Calculated properties

Al7Ga4Mg3 (C2/m) by r²SCAN → hyperbolic bandwidth 0.00 eV, average interband ε₂ between 800 and 2500 nm 80